First-principles data

4H-SiC:P (P63mc, [P] = 1.3×10²¹ cm⁻³, 2.78% of Si sites), periodic array of neutral dopants, site beside 4 C (quasi-cubic), at the undoped r2SCAN lattice, site symmetry 3m, no spin-orbit coupling
functional: TASK on r2SCAN geometries
remark: not checked against measurements; another form is close in energy, and other methods may prefer it
band velocity relative to the undoped band's (corrected for the array's band folding, at the Fermi surface): 0.98
spectral weight kept by the unfolded band (at the Fermi surface): 95 %
share of the band on P (at the Fermi surface): 5.6 %
share of the band on the replaced atom before doping (at the Fermi surface): 1.8 %